Simulation summary

- InPa2Se6 (space group C2/m): r²SCAN+rVV10 minimum In–Se interatomic distance 2.62 Å, minimum Pa–Se interatomic distance 2.84 Å
- Rb₃Ag₂F₆ (space group I4/mmm): r2SCAN minimum Ag–F interatomic distance 2.18 Å, minimum Rb–F interatomic distance 2.69 Å
- NaHg(SO4)F (space group C2/c): r2SCAN minimum S–O interatomic distance 1.48 Å, minimum Hg–F interatomic distance 2.19 Å, minimum Na–F interatomic distance 2.19 Å
- Ni₆SiSe₂ (space group I4mm): r2SCAN minimum Ni–Se interatomic distance 2.29 Å, minimum Ni–Si interatomic distance 2.42 Å, nearest-neighbour spacing d(Ni–Ni) 2.44 Å
- Co₂Ge₃ (space group C2/c): r2SCAN minimum Co–Ge interatomic distance 2.26 Å
- CaLa₂PtO₆ (space group P2₁/c): r2SCAN minimum Pt–O interatomic distance 2.03 Å, minimum Ca–O interatomic distance 2.26 Å, minimum La–O interatomic distance 2.40 Å
- Zr₂CrB₆ (space group P6/mmm): r2SCAN nearest-neighbour spacing d(B–B) 1.76 Å, minimum Cr–B interatomic distance 2.46 Å, minimum Zr–B interatomic distance 2.50 Å
- Y2NbB6 (space group P6/mmm): r2SCAN nearest-neighbour spacing d(B–B) 1.78 Å, minimum Nb–B interatomic distance 2.55 Å, minimum Y–B interatomic distance 2.64 Å
- CsTmZnSe3 (space group Cmcm): r²SCAN+rVV10 minimum Zn–Se interatomic distance 2.42 Å, minimum Tm–Se interatomic distance 2.82 Å, minimum Cs–Se interatomic distance 3.60 Å
- CsHoMgCl₆ (space group P312): r²SCAN+rVV10 minimum Mg–Cl interatomic distance 2.51 Å, minimum Ho–Cl interatomic distance 2.62 Å, minimum Cs–Cl interatomic distance 3.43 Å
- WIrPt (space group Imm2): r2SCAN minimum W–Ir interatomic distance 2.72 Å, minimum Ir–Pt interatomic distance 2.73 Å
- MnPa₂S₆ (space group Pnnm): r²SCAN+rVV10 minimum Mn–S interatomic distance 2.53 Å, minimum Pa–S interatomic distance 2.64 Å
- Ti2NbZn6 (space group P6/mmm): r2SCAN nearest-neighbour spacing d(Zn–Zn) 2.43 Å, minimum Ti–Zn interatomic distance 2.84 Å, minimum Nb–Zn interatomic distance 2.85 Å
- Y3CSe2 (space group Fddd): r2SCAN minimum Y–C interatomic distance 2.54 Å, minimum Y–Se interatomic distance 2.80 Å
- C12H4F6 (space group C2/c): r²SCAN+rVV10 minimum C–H interatomic distance 1.08 Å, minimum C–F interatomic distance 1.34 Å, nearest-neighbour spacing d(C–C) 1.38 Å
- Ca₃Ga₂P₄ (space group Pnnm): r2SCAN minimum Ga–P interatomic distance 2.37 Å, minimum Ca–P interatomic distance 2.83 Å
- Rb₃Tl₃AgCl₈ (space group C2/m): r²SCAN+rVV10 minimum Ag–Cl interatomic distance 2.46 Å, minimum Tl–Cl interatomic distance 3.16 Å, minimum Rb–Cl interatomic distance 3.19 Å
- V₂O₃F₃ (space group C2): r²SCAN+U minimum V–O interatomic distance 1.62 Å, minimum V–F interatomic distance 1.82 Å
- BaPtWO₆ (space group P312): r2SCAN minimum W–O interatomic distance 1.93 Å, minimum Pt–O interatomic distance 2.02 Å, minimum Ba–O interatomic distance 2.69 Å
- ZnSb (space group P2₁/c): r²SCAN+rVV10 minimum Zn–Sb interatomic distance 2.62 Å
- La₁₆Ni₈O₃₃ (space group I4̄): r²SCAN+U minimum Ni–O interatomic distance 1.94 Å, minimum La–O interatomic distance 2.33 Å
- PuNi (space group Cmcm): r2SCAN nearest-neighbour spacing d(Ni–Ni) 2.45 Å, minimum Pu–Ni interatomic distance 2.81 Å
- La₃Pt₄Sn₄ (space group Immm): r2SCAN minimum Pt–Sn interatomic distance 2.62 Å, minimum La–Pt interatomic distance 3.33 Å
- BaAgAuS₂ (space group Cmme): r2SCAN minimum Au–S interatomic distance 2.34 Å, minimum Ag–S interatomic distance 2.74 Å, minimum Ba–S interatomic distance 3.20 Å